At the r2SCAN+rVV10 level, I4$_{1}$/amd YSi$_{2}$(001) with a P6$_{3}$/mmc Mg(0001) overlayer, fit 2 shows a work of separation of 1.72 J/m², a shortest distance across of 2.59 Å and a contact potential of -0.633 eV.